| Compound | Symmetry | System | Functional | Remark | Result |
|---|---|---|---|---|---|
| reaction MoH2Cp2* + H* → MoH2(Cp)* + CpH* on Mo(110) precovered with 11.4 H per nm² | - | 1.75 nm² cell | harmonic transition-state theory on r2SCAN+rVV10//rev-vdW-DF2 | the same calculation in rev-vdW-DF2 missed its lab check on clean surfaces' barriers; an adsorbate's ring lies on the surface, and has nearly left its metal; an adsorbed state may be short-lived; the barrier may be far too high, as the path may not begin at the reactant's lowest pose; the barrier may be too low, as DFT didn't follow the whole path; DFT didn't follow the whole path; may be too fast, as any rise to the separated fragments isn't counted | log10 of the forward rate constant in s⁻¹ (200 °C, per site at unit coverages) -9.3; log10 of the forward rate constant in s⁻¹ (300 °C, per site at unit coverages) -5.4; log10 of the forward rate constant in s⁻¹ (400 °C, per site at unit coverages) -2.6 |
| ZnO | - | complex formed by an Al atom occupying a Zn lattice site and a Li atom occupying a Zn lattice site, charge 0, Cs symmetry, local vibrational mode: the 8th highest of 10, in a phonon gap | r2SCAN | - | share of the mode's kinetic energy (on an O 1.76 Å from the defect's Al) 0.33; share of the mode's kinetic energy (on an O 1.94 Å from the defect's Li) 0.13; share of the mode's kinetic energy (on an O 1.80 Å from the defect's Al, the higher in share of 2 such) 0.07; share of the mode's kinetic energy (on the defect's Li) 0.07; share of the mode's kinetic energy (on an O 1.79 Å from the defect's Al) 0.05; share of the mode's kinetic energy (on the defect's Al) 0.04 |
| amorphous In-Ga-Zn-O (In:Ga:Zn = 2:1:3) | - | Zn atom (bonded to 4 O; 3.69 Å from the defect) at interstitial H (charge -1; as H on metal; nearest metals In at 1.9 Å, In at 2.5 Å, In at 2.5 Å, Zn at 2.5 Å and Ga at 2.7 Å) | HSE06 on r2SCAN geometries | such values missed their lab check; a learned potential made the glass; usually not the lowest form at this charge; the sign means little, as η is near 1 | quadrupole coupling C_Q of ⁶⁷Zn -23.0 MHz |
| slab model of the monoclinic HfO2 (-111) surface (P21/c, free-standing, 6 cation layers) | - | with 2 H2O taken up on each face, doped with 1 Ti for Hf per 44 Å² cell, dopants in the outermost cation layer | r2SCAN on r2SCAN+rVV10 geometries | the same calculation in r2SCAN+rVV10 missed its lab check | segregation energy from the film's middle (negative if favorable) -0.140 eV per Ti |
| amorphous InGaZnO4 with a surface OH density of 6.9 nm⁻² | - | band of the skeletal bend at C bonded to three C and N (mixed with the rock of CH3 bonded to C; the 2nd highest in wavenumber of 3 such; one mode per cell) at the reacting site before the step O-H* + O-SiH2(NHtBu)* → (O)2SiH2* + tBuNH2 (earlier: SiH2(NHtBu)2 binds at O-H and loses NHtBu as tBuNH2), 1.2 nm² cell | rev-vdW-DF2 | not checked against measurements; one small patch, and a learned potential made the glass | infrared intensity (per cell, field normal to the surface) 0.0 km/mol |
| tetragonal CuAl2 | No. 140 | vanadium diffusion by exchange with a vacancy, on Al's site, paired with a vacancy of Al | r2SCAN | not checked against measurements; an upper bound; activation energies built on it missed their lab check | migration barrier (within the (110) plane) 1.27 eV; upper bound on the migration barrier (in all three dimensions) 2.28 eV; top of the highest hop in which the guest moves (above the lowest guest-vacancy pair) 1.26 eV |
| hexagonal La2O3 | No. 164 | Fe atom occupying a La lattice site, charge +3, spin 2, about C1 symmetry, nucleus: O with 5 La at 2.61 to 2.81 Å and 4 O at 2.87 to 2.95 Å, 3.43 Å from the atom with the most spin | r2SCAN on HSE06 geometries | this charge is never the stable one; a lower, rearranged state exists; in a test radical the isotropic part was over 25% off the all-electron value | isotropic ¹⁷O hyperfine coupling a -23.0 MHz; axial ¹⁷O hyperfine coupling b (A∥ = a + 2b) -30.3 MHz |
| fluorinated rutile SnO2(110) (9.3 F/nm²) | - | ligand transfer F* + Hhfac → hfac* + HF, which hands hfac to a top Sn atom (originally bonded to 5 O and 1 F), 1.29 nm² cell | r2SCAN+rVV10 | sensitive to the slab's thickness | O-Sn distance at the transition state (a bond that the reaction forms) 2.05 Å; H-F distance at the transition state (a bond that the reaction forms) 1.03 Å; H-O distance at the transition state (a bond that the reaction breaks) 1.34 Å; F-Sn distance at the transition state (a bond that the reaction breaks) 2.64 Å; lower bound on the transition state's imaginary frequency 97 cm-1 |
| Zn2SnO4 (P4122) doped with 1.5×10^21 cm^-3 Zr on Zn sites (6.25% substitution) | - | periodic array of neutral dopants, site beside 6 O, at the undoped r2SCAN lattice, site symmetry 2, no spin-orbit coupling | LAK on r2SCAN geometries | not checked against measurements; another form is close in energy, and other methods may prefer it | number of free electrons per dopant 2 |
| amorphous In-Ga-Zn-O (In:Ga:Zn = 1:3:6) | - | Zn atom (bonded to 4 O at 1.89 to 2.03 Å), defect-free, quenched sample 7 | r2SCAN with semicore states | such values missed their lab check; a learned potential made the glass | quadrupole coupling C_Q of ⁶⁷Zn -19.0 MHz |
| Si(100)-(2×1), with one F on each dimer atom | - | one impact of a neutral 5 eV F atom, incident along the normal, aimed at a point 0.1 Å from the highest Si atom, on a line that passes 0.59 Å from F 1.5 Å above the top and 0.10 Å from Si at the top, slab at 0 K | r2SCAN molecular dynamics | one trajectory, not a mean | greatest depth of the F (below the host's highest atom, negative above it) -0.03 Å; closest approach of the projectile to any F atom 1.49 Å; closest approach of the projectile to any Si atom 1.39 Å |
| tetragonal TiAl3 | No. 139 | Rh atom occupying a Ti lattice site, rich limits set by the pure elements or spontaneous vacancies, ignoring other compounds | r2SCAN | not checked against measurements | solution energy (Ti-rich, Rh from bulk Rh) -0.11 eV; solution energy (Al-rich, Rh from bulk Rh) -1.85 eV |
| TiN(111), with a full layer of NH in the places of the next N | - | reaction N-H* + TiI4 → N-TiI3* + HI (first ligand exchange), 0.93 nm² cell | r2SCAN+rVV10 | this method missed its lab check on barriers; a higher saddle may lie on the way; crowded by its periodic images; no saddle was found | activation barrier (from the start of the path) 1.10 eV |
| zircon (ZrSiO4) | - | Mg atom occupying a Si lattice site | r2SCAN with HSE06 band edges + a polaron self-interaction correction | - | zero phonon line (electron capture at charge -1) 4.75 eV; relaxation energy (electron capture at charge -1) 1.30 eV; mean phonon energy (electron capture at charge -1) 59 meV; lower bound on the Huang Rhys factor (electron capture at charge -1) 22.0; classical barrier to nonradiative capture (electron capture at charge -1) 2.30 eV; emission width at 300 K (electron capture at charge -1) 0.72 eV |
| cubic RuTi | No. 221 | Nb diffusion by exchange with a vacancy, on Ru's site, paired with a vacancy of Ru, rich limits set by the pure elements or spontaneous vacancies, ignoring other compounds | PBEsol on r2SCAN geometries | the same calculation in r2SCAN missed its lab check; a structure wasn't relaxed in its final electronic state; an upper bound; diffusion in real samples may be far faster | activation energy of diffusion with equilibrium vacancies (Ru-rich) 6.88 eV; activation energy of diffusion with equilibrium vacancies (Ti-rich) 5.37 eV |
| gas-phase silylation Pt(acac)2 + SiH2Cl2 → Pt(SiHCl2)(acac) + Hacac, with Hacac as the enol form of acetylacetone | - | Hacac: acetylacetone (enol), acac: acetylacetonate | ωB97M-V//ωB97X-D3(BJ) | not checked against measurements; an atom bridges the metal and another atom in the product | reaction enthalpy at 298 K 45.5 kJ/mol; Gibbs energy of reaction at 100 °C and 1 bar 29.7 kJ/mol; Gibbs energy of reaction at 200 °C and 1 bar 25.4 kJ/mol; Gibbs energy of reaction at 300 °C and 1 bar 21.2 kJ/mol; Gibbs energy of reaction at 400 °C and 1 bar 17.0 kJ/mol |